When the Fe2Pt2Ni5 (001) surface (space group C2/m) (slab thickness = 12.5 Å) is calculated with r²SCAN+rVV10, the average DOS within approximately ±0.2 eV of the Fermi level is 0.853 states/eV per atom, the spin polarization near EF is -65.83 % and the maximum atom-resolved spin moment is 3.291 μ_B.
We ran r²SCAN+SOC on the Sc3Pd7 (100) surface (space group C2/m) (slab thickness = 14.1 Å) and found that its average DOS within approximately ±0.2 eV of the Fermi level is 0.374 states/eV per atom.
When Ta5W4Pd (space group P4/mmm) is calculated with PBEsol, the average DOS within approximately ±0.2 eV of the Fermi level is 0.796 states/eV per atom, the arithmetic mean of the Voigt and Reuss shear moduli is 75.07 GPa, the polycrystalline Young's modulus (Hill) is 204.9 GPa, the elastic stiffness coefficient c11 is 368.6 GPa, the elastic stiffness coefficient c12 is 210.7 GPa and the elastic stiffness coefficient c13 is 185.5 GPa.
We ran HSE12s on Y3Sb2S (space group P-3m1) and found that its average DOS within approximately ±0.2 eV of the Fermi level is 0.255 states/eV per atom.
We ran MS0 on Ti2Pd2Sn (space group R-3m) and found that its average DOS within approximately ±0.2 eV of the Fermi level is 0.503 states/eV per atom, its spin polarization near EF is 65.04 % and its maximum atom-resolved spin moment is 0.857 μ_B.
When the (110) surface of Sr2MgAu (space group P4/mmm) (16.1 Å film) is calculated with r²SCAN+SOC, the average DOS within approximately ±0.2 eV of the Fermi level is 0.738 states/eV per atom.
When the RuCo3 (11-20) surface (space group P-6m2) (slab thickness = 7.7 Å) is calculated with LDA, the average DOS within approximately ±0.2 eV of the Fermi level is 1.427 states/eV per atom, the spin polarization near EF is -32.11 % and the maximum atom-resolved spin moment is 1.784 μ_B.
We ran PBEsol on the (001) surface of ZrInSn (space group Cmcm) (4.2 Å film) (remark: doubtful) and found that its average DOS within approximately ±0.2 eV of the Fermi level is 0.524 states/eV per atom.
When the WCo5Al4 (101) surface (space group P4/mmm) (slab thickness = 10.9 Å) is calculated with r²SCAN, the average DOS within approximately ±0.2 eV of the Fermi level is 0.652 states/eV per atom.
We ran TM on a (001)-cut slab of Ba3Au2Ge4 (about 9 Å thick, orientation given in the ordered crystal's axes, with calcium in place of the outermost barium) and found that its average DOS within approximately ±0.2 eV of the Fermi level is 0.680 states/eV per atom.
When an isolated sheet of Ni5SnSe2 (space group I4/mmm) (1-layer slab) is calculated with TM, the average DOS within approximately ±0.2 eV of the Fermi level is 0.612 states/eV per atom.
We ran r²SCAN+SOC on half-Heusler MgPdSb (space group F-43m) and found that its average DOS within approximately ±0.2 eV of the Fermi level is 0.391 states/eV per atom and its ⟨vF⟩ is 8.302 10⁵ m/s.
We ran PBEsol on a (100) film of Ca4Sb2N (about 10 Å thick (on the ordered crystal's own axes)) and found that its average DOS within approximately ±0.2 eV of the Fermi level is 0.961 states/eV per atom.
When a (110)-cut slab of OsAl (roughly 11 angstroms thick) is calculated with WC, the average DOS within approximately ±0.2 eV of the Fermi level is 0.890 states/eV per atom.
We ran PBEsol on the SrNbIr (100) surface (space group P4/nmm) (slab thickness = 9.1 Å) and found that its average DOS within approximately ±0.2 eV of the Fermi level is 1.178 states/eV per atom.
When an isolated sheet of Ti3Te2 (space group I4/mmm) (3L) is calculated with r²SCAN+rVV10, the average DOS within approximately ±0.2 eV of the Fermi level is 0.742 states/eV per atom.
When the Sc4Ag2ZnGa (11-20) surface (space group R-3m) (slab thickness = 11.8 Å) is calculated with HISS, the average DOS within approximately ±0.2 eV of the Fermi level is 0.527 states/eV per atom.
We ran PBEsol on the L21 MnRu2Ga (110) surface (slab thickness = 4.2 Å) (remark: not the ground state; doubtful) and found that its average DOS within approximately ±0.2 eV of the Fermi level is 0.916 states/eV per atom.
We ran r²SCAN on the (010) surface of CrRu2 (space group Pnma) (8.0 Å film) (remark: doubtful: a missing or small moment may come from starting with too little spin, or none) and found that its average DOS within approximately ±0.2 eV of the Fermi level is 0.987 states/eV per atom.
We ran HSE06 on a (100)-cut slab of Pd8SbTe2 (around 7 Å in thickness, indices relative to the ordered structure's axes) and found that its average DOS within approximately ±0.2 eV of the Fermi level is 0.204 states/eV per atom.
When a (0001)-cut slab of Fe2Co3 (parent-cubic {111} orientation, thickness of about 8 Å, with replacement of the outermost cobalt by manganese) is calculated with N12, the average DOS within approximately ±0.2 eV of the Fermi level is 0.884 states/eV per atom, the spin polarization near EF is -46.78 % and the maximum atom-resolved spin moment is 3.638 μ_B.
When Hf2Zr3C2N3 (space group I4/mmm) is calculated with HSE06, the average DOS within approximately ±0.2 eV of the Fermi level is 0.205 states/eV per atom.
We ran BLYP on Ti3MoRu2 (space group P4/mmm) and found that its average DOS within approximately ±0.2 eV of the Fermi level is 0.723 states/eV per atom.
When a (100)-cut slab of Ca2Cu2Ga (roughly 8 angstroms thick) is calculated with AM05, the average DOS within approximately ±0.2 eV of the Fermi level is 0.463 states/eV per atom.
When the (110) surface of Mg2NbPd3 (space group P4/mmm) (6.2 Å film) is calculated with SG4, the average DOS within approximately ±0.2 eV of the Fermi level is 0.574 states/eV per atom.
We ran PBEsol on the (110) surface of AgCuAu2Sn2 (space group Cmme) (5.3 Å film) and found that its average DOS within approximately ±0.2 eV of the Fermi level is 0.384 states/eV per atom.
When a (001)-cut slab of SrPtIn (about 14 Å thick, orientation given in the ordered crystal's axes, with gold in place of the outermost platinum) is calculated with SG4, the average DOS within approximately ±0.2 eV of the Fermi level is 0.563 states/eV per atom.
When a (11-20) film of Zr3C (about 8 Å thick) is calculated with r²SCAN, the average DOS within approximately ±0.2 eV of the Fermi level is 0.948 states/eV per atom.
We ran r²SCAN+rVV10 on a (100)-oriented surface of Zr2Si (dizirconium silicide) (space group I4/mmm) (slab thickness = 3.9 Å) and found that its average DOS within approximately ±0.2 eV of the Fermi level is 1.267 states/eV per atom.
We ran PBEsol on a (110)-cut slab of PdAl (roughly 10 Å in thickness, outermost Al sites occupied by Zn) and found that its average DOS within approximately ±0.2 eV of the Fermi level is 0.334 states/eV per atom.
When the V3W5 (110) surface (space group P4/mmm) (slab thickness = 6.5 Å) is calculated with HISS, the average DOS within approximately ±0.2 eV of the Fermi level is 0.729 states/eV per atom.
When the IrCo (001) surface (space group I41/amd) (slab thickness = 5.6 Å) is calculated with HSE06, the average DOS within approximately ±0.2 eV of the Fermi level is 0.600 states/eV per atom, the spin polarization near EF is -32.23 % and the maximum atom-resolved spin moment is 2.287 μ_B.